First-principles data

## hexagonal tantalum nitride (TaN) [P-6m2], structure type WC, equal biaxial tensile strain parallel to (11-20), stress-free along the normal
r2SCAN results
mean in-plane true stress (at 12% biaxial strain): 53.6 GPa
mean in-plane true stress (at 14% biaxial strain): 53.0 GPa
mean in-plane true stress (at 16% biaxial strain): 27.9 GPa

## reaction Ti(NH2)CpCl* → TiCp(NH)Cl* + H* on N/Ti-terminated TiN(100)
rev-vdW-DF2 results
remark: this method missed its lab check
activation barrier from the adsorbed reactant: 1.02 eV

## the reaction NH* → H* + N* on Si-terminated MnP-type RhSi(011) (axes b < a < c)
RPBE//rev-vdW-DF2 results
activation barrier from the adsorbed reactant: 1.73 eV

## Pb-doped polar orthorhombic HfO2 (Pca2₁) with Pb on 3.12% of cation sites and charge-compensating vacancies on 1.56% of O sites, no applied stress, one SQS realization with cell contents Hf31PbO63
r2SCAN+rVV10 results
mean Born effective charge of Pb: 3.38 e
mean Born effective charge of Hf: 5.21 e
mean Born effective charge of O: -2.62 e

## [CoCl2(OH)(H2O)2]⁻ dissolved in water, trigonal bipyramidal, quartet
B3LYP-D4/C-PCM with no outer waters results
bond length from Co to Cl: 2.348 Å
bond length from Co to hydroxide: 1.918 Å
shortest bond length from Co to water: 2.172 Å
longest bond length from Co to water: 2.444 Å

## hexagonal Zr4Al3 [P6/mmm], substitutional Cl (Cl_Zr) in the off-centre configuration, zirconium site at Wyckoff position 2e
RPBE results
remark: not checked against measurements
formation energy relative to that of Cl's most stable site (extreme Zr-rich limit, where a native defect costs no energy): 1.63 eV
formation energy relative to that of Cl's most stable site (extreme Al-rich limit, where a native defect costs no energy): 0.00 eV
formation energy relative to that of Cl's most stable site (chemical potentials midway between their two extremes): 0.24 eV

## regular Al-O bond near the interface of Al2O3 on Ga-terminated GaAs(001), 1.2 Å into the amorphous Al2O3 from interface 1, the upper cation-terminated (001) face of GaAs against Al2O3, total charge 0, reaction: Al-O + H2 → Al-H + H-O
RPBE results
remark: one path at one site in one model; not checked against measurements
forward barrier: 0.93 eV
reverse barrier: 0.47 eV
reaction energy (final less initial state): 0.46 eV

## non-crystalline SiO2 of normal mass density from a bond-switching simulation, one H2O molecule, closest guest–host pair H···O at 1.60 Å, in one cell's bottleneck, bounded by a ring of 8 Si plus 8 O and centred 1.98 Å from the nearest atom of the glass without the guest
PBE0-D3(BJ) on r2SCAN+rVV10 geometries results
remark: not checked against measurements; the glass is a bond-switching model
barrier to permeation (highest point of the easiest path through the glass, relative to the free gas): 0.53 eV
barrier to diffusion (highest point of the easiest path through the glass, relative to the lowest site): 1.08 eV

## hydroxylated monoclinic ZrO2(-111) surface (4.5 bridging OH/nm²), F atom (in C5HF6O2; bonded to C; one of 6 alike) of reacted hexafluoroacetylacetone (enol) (split into C5HF6O2 (on Zr) and H (on O)), areal coverage of 0.75 per square nanometer
PBEsol ΔSCF on r2SCAN+rVV10 geometries results
remark: its lab check passed, but had no case like this; other products may be lower
core-level F 1s binding energy (from the vacuum level of the adsorbate-free surface, calibrated to one measured line): 693.19 eV

## CHNH adsorbed on Ru/Si-terminated CsCl-type RuSi(110)
rev-vdW-DF2 results
shortest bond from adsorbate C to surface Ru: 2.05 Å
shortest bond from adsorbate N to surface Ru: 2.13 Å
C-H bond length within the adsorbate: 1.10 Å
C-N bond length within the adsorbate: 1.30 Å
N-H bond length within the adsorbate: 1.03 Å

## surface step TaF5* + SiI3* → TaF4* + SiFI3* on the silicon-terminated (10-12) face of TaSi2
rev-vdW-DF2 results
remark: further bonds break past the saddle
Ta-F distance in the transition state (breaking bond): 2.20 Å
F-Si distance in the transition state (forming bond): 2.12 Å
magnitude of the transition state's imaginary frequency (rigid slab): 159 cm-1
net Bader charge on the adsorbate in the transition state: -0.58 e
zero-point correction to the forward barrier: -0.01 eV

## gas-phase reaction SiMe2F2 → SiMe2F + F
ωB97M-V//PBE0-D3(BJ) results
bond dissociation enthalpy at 298 K: 684.3 kJ/mol
Gibbs energy of reaction at 298 K and 1 bar: 639 kJ/mol
Gibbs energy of reaction at 500 K and 1 bar: 609 kJ/mol
Gibbs energy of reaction at 700 K and 1 bar: 578 kJ/mol